Simulation summary

DD-PBE0 on HSE06 geometries run on cubic gallium(III) arsenide, Hf_Ga, charge 0, spin 1/2, about D2 symmetry, nucleus: As with 4 Ga at 2.44 to 2.46 Å, 6.23 Å from the atom with the most spin, mean of 4 alike finished: quadrupole coupling eQVzz/h of ⁷⁵As = -5.14 MHz, net spin on the atom (in its Voronoi cell) = 0.006 electrons